Simulation summary

## Mo native oxide, modeled as a-MoO3 with 4.1 OH/nm², reaction O-H* + MoO2Cl2 → O-MoOCl2(OH)*, 1.46 nm² surface unit cell, gas-phase pressure of 10 Pa
transition-state theory on HSE06-D3(BJ)//r2SCAN+rVV10 results
remark: r2SCAN+rVV10 missed its lab check on sticking probabilities; an approximate top, which may be no true saddle; one patch of a glass that a learned potential made; with estimated vibrations
log10 of the rate constant of the reaction from the adsorbed state in s⁻¹ (250 °C): 6.8

## aqueous oxidation of the Si-H bond of SiH-H on an edge of a ten-atom cage cut from silicon and capped with H, as on a (100) face (a cluster model of silicon) by peracetic acid, 3 additional H2O treated explicitly, etchant at 1 mol dm⁻³, oxidation in one elementary step as an alternative to the lowest route found
PBE0-D3(BJ)/SMD//B3LYP-D4 results
remark: this method missed its lab check
Gibbs energy barrier at 25 °C (largest rise from the reactants or any minimum reached first): 112.1 kJ/mol

## gaseous Al(CH3CH(CH2)CH3)2F, partial pressure 10 Pa in 100 Pa of N2
unimolecular rate theory on PBE0-D3(BJ) results
remark: the same calculation in ωB97M-V missed its lab check on main-group rates
log10 of the total one-step unimolecular decomposition rate in s⁻¹ (100 °C): -3.1
log10 of the total one-step unimolecular decomposition rate in s⁻¹ (200 °C): 0.3
log10 of the total one-step unimolecular decomposition rate in s⁻¹ (300 °C): 2.5
log10 of the total one-step unimolecular decomposition rate in s⁻¹ (400 °C): 4.1
temperature at which the total one-step unimolecular decomposition rate reaches 0.01 s⁻¹: 130 °C

## gas-phase dissociation SiMe3(iPr) → SiMe3 + iPr
CCSD(T)//ωB97X-D3(BJ) results
remark: not checked against measurements
bond dissociation energy at 0 K: 3.65 eV

## pristine am-InGaZnO4 surface, C atom (bonded to 3 H and Ga, and to Zn of the surface) of intact adsorbed GaMe3, surface concentration Γ = 0.86 nm⁻²
HSE06 ΔSCF on r2SCAN+rVV10 geometries results
remark: not checked against measurements; one small patch, and a learned potential made the glass; at best metastable, as a reacted form is lower
core-level C 1s binding-energy shift (relative to C bonded to 3 H and Ga in gaseous GaMe3): 0.02 eV

## acetone adsorbed on α-cristobalite SiO2(101) with 2.4 OSiMe3 and 2.4 OH per nm², molecularly adsorbed at 0.61 per nm²
r2SCAN+rVV10 results
remark: distant slab atoms move, so it may depend on the cell's size; one of several forms of this termination; at best metastable, as a reacted form is lower in r2SCAN+rVV10
deformation energy of the surface: 0.21 eV
deformation energy of the adsorbate: 0.03 eV
interaction energy of the deformed adsorbate and surface: -0.92 eV
nonlocal dispersion term of the adsorption energy: -0.34 eV

## gaseous Al(AsH3)⁻, triplet, anion of: (arsine)aluminium
ωB97M-V//ωB97X-D3(BJ) results
remark: the singlet is spin-contaminated, so the true gap is probably about twice this
electronic energy of the singlet relative to the triplet: 0.18 eV

## CHF3 adsorbed on the (0001) face of β-Si3N4 carrying 6.0 × 10¹⁴ cm⁻² NH2 and 6.0 × 10¹⁴ cm⁻² NH, molecularly adsorbed at 0.67 per nm²
r2SCAN+rVV10 results
net Bader charge on the adsorbate: -0.04 e
vacuum level shift on adsorption: 0.38 eV

## unsupported (100) nanosheet comprising 6 cationic layers of m-Hf0.5Zr0.5O2 (P21/c), Hf/Zr alternating plane by plane, εxx = εyy = -1.5%, unpassivated
r2SCAN on r2SCAN+rVV10 geometries results
remark: not checked against measurements
surface energy (mean of both faces, relative to the equally strained crystal): 1.89 J/m2
energy relative to the bulk monoclinic (P21/c) phase without strain: 548.2 meV per cation
energy of the equally strained crystal that it was cut from relative to the bulk monoclinic (P21/c) phase without strain: 26.2 meV per cation
magnitude of the difference between its faces' vacuum levels: 0.00 eV

## CoI2 adsorbed on the Co(0001) surface
RPBE//rev-vdW-DF2 results
remark: the same calculation in rev-vdW-DF2 missed its lab check on binding energies
harmonic free energy of adsorption at 10 Pa (200 °C): -1.16 eV
harmonic free energy of adsorption at 10 Pa (300 °C): -0.89 eV
harmonic free energy of adsorption at 10 Pa (400 °C): -0.62 eV

## gaseous Hf(OH)4⁺, doublet, cation of: tetrahydroxohafnium
ωB97X-D3(BJ) results
zero-point energy: 1.396 eV

## 2×1-reconstructed Si(001), otherwise H-terminated, reaction SiH2CH3* + H* → SiH2* + CH4(g) (elimination from an adsorbed fragment; the group's CH3 leaves with the other site's H) at the two atoms of one dimer (Ge-SiH2CH3 and Ge-H), 2.36 nm² simulation cell
HSE06-D3(BJ)//r2SCAN+rVV10 results
remark: not checked against measurements; the path's product lies well above the lowest
reaction energy (to the separated products): 1.77 eV
reaction energy (to the adsorbed products, before desorption): 1.63 eV
desorption energy of the gaseous product: 0.14 eV

## amorphous In-Ga-Zn-O (In:Ga:Zn = 3:2:1), O atom (bonded to 1 In and 3 Ga; to 1 In and 2 Ga without the defect; 3.09 Å from the defect) at interstitial H (charge -1; as H on metal; nearest metals Ga at 1.6 Å, In at 2.5 Å, In at 2.7 Å, Ga at 3.2 Å and Ga at 3.3 Å)
DFT (r2SCAN) results
remark: not checked against measurements; a learned potential made the glass; usually not the lowest form at this charge; includes a lasting rearrangement of the glass; without the cell's charged background, about 0.2 eV higher per unit of positive charge; with the core hole its sign may differ
initial-state O 1s binding-energy shift (relative to its element's mean in the defect-free film): 0.01 eV
initial-state O 1s binding-energy shift (relative to the same atom without the defect): 0.13 eV

## Bi diffusion along the Σ9 (221)[1-10] symmetric tilt grain boundary in fcc Cu
DFT (r2SCAN) results
remark: this method missed its lab check
activation energy including any defect formation (along [1-10]): 1.11 eV

## gaseous LaCp2, name: bis(cyclopentadienyl)lanthanum
ωB97M-V without VV10//ωB97X-D3(BJ) results
dipole moment: 2.87 D

## the reaction N(CH3)2* + HCOOH* → HN(CH3)2* + HCOO* on Mo(321)
harmonic transition-state theory on optB88-vdW//rev-vdW-DF2 results
remark: the same calculation in rev-vdW-DF2 missed its lab check on barriers
log10 of the forward rate constant in s⁻¹ (200 °C, per site at unit coverages): 2.4
log10 of the forward rate constant in s⁻¹ (300 °C, per site at unit coverages): 4.1
log10 of the forward rate constant in s⁻¹ (400 °C, per site at unit coverages): 5.3
log10 of the backward rate constant in s⁻¹ (300 °C, per site at unit coverages): 1.5